Simulation summary

formula	symmetry	case	theory	remark	surface formation energy [J/m2]
Na2InAlGe4	Cc	(11-2) surface	r²SCAN+rVV10	perhaps lowered by a distortion	0.81